We ran HSE06 on C at an interstitial site in alpha-aluminum(III) oxide (lowest-energy structure taken separately for each charge) (remark: a doubtful state; not checked against measurements) and found that its transition level above valence band (-1/-2) is 5.46 eV, its pressure coefficient of the transition level's height above the valence band (-1/-2) is 13 meV/GPa and its pressure coefficient of the transition level's depth below the conduction band (-1/-2) is 38 meV/GPa.
We ran r2SCAN+rVV10 on r2SCAN geometries on a single Ta impurity in carbon-doped silicon oxide (SiCOH) with 25% CH₂ bridging (average of the lowest-energy sites of the cells) (remark: not checked against measurements; the glass is a bond-switching model) and found that its transition level above valence band (+3/+2) is 0.20 eV, its transition level above valence band (+2/+1) is 0.82 eV and its transition level above valence band (+1/0) is 2.67 eV.
When OH on S's site in free-standing monolayer SnS (puckered) is calculated with r2SCAN+rVV10 + SOC (remark: an unsure charge correction; such values missed their lab check), the transition level above valence band (-1/-2) is 2.54 eV, the transition level below conduction band (-1/-2) is -0.76 eV and the transition level relative to the vacuum level (-1/-2) is -2.42 eV.
We ran HSE06 on Nb at the Mg position in MgZn₃Se₄ (P4̄3m) (ordered phase of the alloy) (remark: less sure for a partly filled d or f shell; the host's gap may be too narrow) and found that its transition level above valence band (+2/+1) is 0.63 eV, its transition level below conduction band (+2/+1) is 2.01 eV, its transition level above valence band (+1/0) is 2.42 eV and its transition level below conduction band (+1/0) is 0.22 eV.
We ran DD-RSH-CAM + a hydrogenic model with r2SCAN's band mass on Na at an interstitial site in Ga₇AlAs₈ (F4̄3m) (ordered phase of the alloy) (remark: a lower state may be missing; spin-orbit coupling matters here, and is left out; this method missed its lab check) and found that its transition level above valence band (+1/0) is 1.71 eV and its transition level below conduction band (+1/0) is 0.00 eV.
We ran DD-r2SCAN on Al at the Zr position neighboring Ta at the Zr position in baddeleyite (zirconium(IV) oxide) (lowest-energy structure taken separately for each charge) (remark: its two charges lie on unlike sites or axes; not checked against measurements) and found that its transition level above valence band (0/-1) is 5.22 eV, its pressure coefficient of the transition level's height above the valence band (0/-1) is 21 meV/GPa and its pressure coefficient of the transition level's depth below the conduction band (0/-1) is -19 meV/GPa.
We ran DD-RSH-CAM on Cd on Hf's site in HfZrO4 (P21) (an ordered alloy) and found that its transition level above valence band (0/-2) is 1.88 eV and its transition level below conduction band (0/-2) is 4.84 eV.
We ran HSE06 on interstitial Ag in α-AlF3 (R-3c) (remark: a lower state may be missing; less sure for a partly filled d or f shell; the carriers may be the host's own; a charge may not be stable; the host's gap may be too narrow; this method missed its lab check) and found that its transition level above valence band (+2/+1) is 1.12 eV and its transition level below conduction band (+2/+1) is 9.42 eV.
When As on Si's site next to Cl on C's site in 4H-SiC (P63mc) (on the hexagonal site of C and the hexagonal site of Si, net spin 0 μB at charge 0 and 1 μB at charge -1) is calculated with HISS (remark: depends on the cell's size; this method missed its lab check), the transition level above valence band (0/-1) is 3.49 eV and the transition level below conduction band (0/-1) is 0.19 eV.
When interstitial H inside the layer in free-standing monolayer GaS is calculated with HSE06 (remark: such values missed their lab check), the transition level above valence band (+1/-1) is 1.92 eV, the transition level below conduction band (+1/-1) is 1.32 eV and the transition level relative to the vacuum level (+1/-1) is -4.86 eV.
When S on Si's site next to interstitial Ni in diamond cubic Si (Fd-3m) (in its lowest form at each charge) is calculated with HSE06, the transition level above valence band (+2/+1) is 0.47 eV, the pressure coefficient of the transition level's height above the valence band (+2/+1) is -1 meV/GPa and the pressure coefficient of the transition level's depth below the conduction band (+2/+1) is -17 meV/GPa.
We ran HISS on Sb at the In position in indium monophosphide (spin-polarized, total moment 0 μB at charge state +2 and 1 μB at charge state +1) (remark: this method missed its lab check) and found that its transition level above valence band (+2/+1) is 1.09 eV and its transition level below conduction band (+2/+1) is 0.64 eV.